Computed values

r2SCAN with spin–orbit coupling run on PbSb2O6-type CaSb2O6 in P-31m finished: spin-splitting energy ΔE (VB) = 0.00 meV, valence-band spin-splitting constant = 0.00 eV Å, spin-orbit-induced spin splitting in the conduction band = 0.00 meV, spin-splitting parameter α of the conduction band = 0.00 eV Å
r2SCAN+rVV10 run on Sr(OH)Cl·4H₂O in No. 2 finished: B0 = 36 GPa
r2SCAN+rVV10 run on NaPbMgCl₆ in No. 163 finished: DOS effective mass md* of the conduction band = 1.1 m_e, effective density of states for electrons at T = 300 K = 3.1e+19 cm^-3, energy separation to the next conduction band of the same spin = 0.00 eV, energy of the opposite-spin conduction band minimum above the CBM = 4.63 eV, effective hole mass = 8.6 m_e, valence band DOS mass = 12 m_e
r2SCAN meta-GGA run on RhSn₄ in No. 68 finished: DOS at the Fermi level = 0.40 per eV per atom